First-principles data

CrSeO5 [P4/n] by r²SCAN -> net moment 0.29 μB/atom